Simulation summary

compound & space group & case & method & E$_{form}$ (mid-gap Fermi level, growth conditions favoring the defect) [eV] \\
\hline
SrGeO3 & Pm-3m & Ru on Ge's site & the study of a defect (r²SCAN, against HSE06's band edges) & -0.71 \\